Simulation summary

ThAu2In, (110) film, about 12 Å thick, with Ag for the outermost Au by DFT-PBEsol → E_vac − E_F 3.9 eV
Sc2RuIr, (110) film, about 9 Å thick by DFT (r2SCAN) → E_vac − E_F 4.2 eV
NdTe (neodymium monotelluride), slab cut parallel to the (001) plane, ca. 10 Å thick, outermost neodymium exchanged for lanthanum by DFT (r2SCAN) → E_vac − E_F 2.6 eV
La₃Pt₃P₂, slab cut parallel to the (001) plane, thickness: approx. 8 Å, indexing: ordered cell by rMS-RPBEl → E_vac − E_F 3.6 eV
Sr₃PdCu, slab cut parallel to the (010) plane, ~8 Å thick, indexed on the ordered crystal's axes, outermost Sr replaced by Na by DFT (r2SCAN) → E_vac − E_F 3.1 eV
CaPd₂Sn, slab cut parallel to the (001) plane, ~11 Å thick, indexed on the ordered crystal's axes, outermost Ca replaced by Sr by hybrid DFT (HSE06) → E_vac − E_F 2.4 eV
RuCoNi2 [P-6m2], (11-20) surface, 7.6 Å film by DFT (r2SCAN) (remark: doubtful) → E_vac − E_F 4.2 eV
HfNi₄P₂ [P4₂/mnm], (001) facet, film 8.8 angstroms in thickness by DFT-PBEsol → E_vac − E_F 4.6 eV
ZrTaC₂, slab cut parallel to the (010) plane, ca. 9 Å thick, outermost tantalum exchanged for molybdenum by DFT (r2SCAN) → E_vac − E_F 3.5 eV
HfFe6Sn6 [P6/mmm], (10-11) surface, 4.1 Å film by DFT (r2SCAN) (remark: not the ground state) → E_vac − E_F 4.6 eV
ordered VTa₀.₅Nb₀.₅O₄ [Immm], (001) facet, film 10.0 angstroms in thickness by DFT-PBEsol → E_vac − E_F 4.8 eV
CaNi₄Sn₂ [I4/mcm], (101) facet, film 10.9 angstroms in thickness by DFT-PBEsol → E_vac − E_F 4.0 eV
Sc₃Te₂Se₂ [C2/m], (110) facet, film 11.1 angstroms in thickness by DFT (r2SCAN) → E_vac − E_F 4.2 eV
Hf₂NiCu₃Ga₂ [P3m1], (11-20) facet, film 4.1 angstroms in thickness by HSEsol → E_vac − E_F 4.3 eV
SrPt₂CuSi₂ [P-3m1], (10-10) facet, film 3.6 angstroms in thickness by hybrid DFT (HSE06) (remark: doubtful) → E_vac − E_F 4.3 eV
V7Co [I4/mmm], (100) surface, 4.1 Å film by DFT-PBEsol → E_vac − E_F 4.7 eV